When BeB$_2$CN$_4$ (space group #31) is calculated with HSE06 hybrid DFT, the volume per atom is 5.9 Å3/atom.
When Ta$_7$AlN$_8$ (space group #225) is calculated with Meep, on r2SCAN, the dense L/S contrast of the mask is 100 % and the best focus (BF) difference between two pitches on the photomask is 11.3 nm.
We ran DFT (PBEsol) on Re$_2$Ti$_3$Ge$_3$ (space group #193) and found that its pressure derivative of the highest zone-centre vibrational frequency is 3.35 cm⁻¹ per GPa, its mode Grüneisen parameter γ$_i$ for the highest zone-centre optical mode is 1.89, its pressure coefficient of the highest-frequency Raman mode is 3.11 cm⁻¹ per GPa, its smallest zone-centre mode Grüneisen parameter γ$_i$ (ω > 50 cm⁻¹) is 0.13, its bulk modulus K under hydrostatic loading is 193 GPa and its highest Γ-point phonon frequency without LO–TO splitting is 341 cm⁻¹.
We ran r2SCAN meta-GGA on Cu$_2$BiBS$_4$ (space group #152) and found that its calculated band gap is 0.80 eV.
We ran r2SCANh on Ca2CdZnTi4O12 (space group Pmmn) (remark: without LO-TO splitting) and found that its highest optical phonon frequency at Γ is 819 cm⁻¹.
We ran Boltzmann equation in r2SCAN on Al$_8$Si$_{15}$As$_9$ (space group #115) (temperature: 300) (remark: without scattering by electrons) and found that its r2SCAN BTE lattice thermal conductivity at room temperature, averaged over x, y and z is 33.29 W m⁻¹ K⁻¹.
When LaHoTi2O5S2 (space group I4mm) is calculated with r2SCANh (remark: 4f levels left out), the calculated band gap is 1.74 eV.
When ordered Cs$_2$Mg$_{0.5}$Zn$_{2.5}$Te$_4$ (space group #23) (gap: G0W0, wavelength: 248, period: 100, width: 30, height: 150) is calculated with r2SCAN with the gap of G₀W₀@r2SCAN, with independent particles, the film n at 248 nm is 3.17 and the film k at 248 nm is 1.35.
When Al$_3$CsTe$_5$ (space group #14) is calculated with HSE06 hybrid DFT, the calculated smallest valence-to-conduction band separation at the same k-point is 2.78 eV.
We ran r2SCAN meta-GGA on IrInNa$_2$S$_4$ (space group #13) and found that its bulk elastic modulus is 62 GPa.
When orthorhombic GeSe is calculated with r2SCAN+rVV10, the formation energy is -0.22 eV per atom. Measurements on it find a formation enthalpy of -50.3 kJ/mol (298.15 K).
When Th3PaC4 (space group R-3m) is calculated with r2SCAN meta-GGA, the volume per atom is 18.6 Å3/atom.
We ran r2SCAN meta-GGA on Li$_2$Ge$_3$B$_{12}$ (space group #131) and found that its bulk elastic modulus is 148 GPa.
We ran r2SCAN+rVV10 on MgK$_2$Te$_2$ (space group #36) and found that its magnetic moment is 0.00 μB per atom.
We ran r2SCAN meta-GGA on LaScO3 (space group R3c) and found that its ε$_∞$ is 4.65, its frequency of the lowest-lying optic mode at the zone centre is 50 cm⁻¹, its wavenumber of the highest vibrational mode at the Brillouin zone center with TO–LO splitting is 693 cm⁻¹ and its average polar-mode frequency ⟨ω⟩ is 82 cm⁻¹.
When YBaK$_2$Se$_3$Br (space group #11) is calculated with r2SCAN meta-GGA, the bulk elastic modulus is 30 GPa.
We ran phonons alone in r2SCAN, at 300 K on CoNiBe3 (space group I4mm) and found that its mean free path of conduction electrons at room temperature with the r2SCAN meta-GGA is 19.7 nm.
When Sn$_5$BaS$_6$ (space group #31) is calculated with r2SCAN+rVV10, the elastic shear modulus is 19 GPa and the Young's modulus is 47 GPa.
We ran r2SCAN meta-GGA on spinel Al$_2$CdS$_4$ and found that its bulk elastic modulus is 88 GPa. In the lab, Al2CdS4 (defect chalcopyrite, I-4) shows a bulk modulus of 44.6 GPa (second-order Birch-Murnaghan fit, high-pressure X-ray diffraction).
When Al$_4$Ba$_3$O$_9$ (space group #2) (temperature: 300, mass of: Ba, mass: 207.2) is calculated with Boltzmann equation in r2SCAN, with Ba's mass set to 207.2, the average lattice thermal conductivity at room temperature (BTE, r2SCAN) with the atomic mass of one element changed is 2.50 W m⁻¹ K⁻¹, the r2SCAN Boltzmann-transport lattice thermal conductivity κ$_l$ along the best-conducting direction at room temperature after mass substitution on one element is 2.84 W m⁻¹ K⁻¹, the lattice thermal conductivity along the least conductive direction at room temperature (BTE, r2SCAN, one element's atomic mass modified) is 2.15 W m⁻¹ K⁻¹, the lattice thermal conductivity anisotropy κ$_{max}$/κ$_{min}$ at room temperature with one element's mass changed (BTE, r2SCAN) is 1.32, the orientationally averaged lattice thermal conductivity κ$_l$ at room temperature with monoisotopic elements and mass substitution on one species (Peierls–Boltzmann equation, r2SCAN) is 2.50 W m⁻¹ K⁻¹ and the mean relative phonon linewidth at room temperature (BTE, r2SCAN, one element's mass changed) is 1.98 %.
When BaSi2-type BaGe$_2$ is calculated with r2SCAN+rVV10, the mass per unit volume is 5.22 g/cm^3, the decomposition energy ΔE$_d$ (compound minus competing phases) is -48 meV per atom and the atomization energy per atom is 4.09 eV per atom. Experimentally, BaGe2 (Pnma) has a density of 5.14 g/cm³ (orthorhombic BaSi2 type).
When WAl$_6$O$_{12}$ (space group #148) is calculated with r2SCAN meta-GGA, the ε$_∞$ is 3.93, the frequency of the lowest-lying optic mode at the zone centre is 192 cm⁻¹ and the wavenumber of the highest vibrational mode at the Brillouin zone center with TO–LO splitting is 900 cm⁻¹.
When VMo7 (space group P4/mmm) is calculated with r2SCAN meta-GGA, the product λ⟨ω²⟩ of EPC constant and mean square phonon frequency in r2SCAN, with any SOC correction is 216 meV² and the α²F-weighted log-average phonon energy from r2SCAN, including any correction for SOC is 24.1 meV.
We ran r2SCAN meta-GGA on ZnBe15O16 (space group P3m1) and found that its volume per atom is 7.2 Å3/atom.